Computed values

Task: estimate the PET-OMat-S (machine-learned potential) result for a (010)-oriented surface of monoclinic MnFe$_3$ intermetallic in C2/m, No. 12 (4.8 Å thick film).
Answer: surface formation energy 2.61 J m-2

Task: estimate the DFT-PBEsol result for a (001)-oriented surface of orthorhombic PtS$_2$ (platinum sulfide) in Pnnm, No. 58 (7.4 Å thick film).
Answer: surface formation energy 0.20 J m-2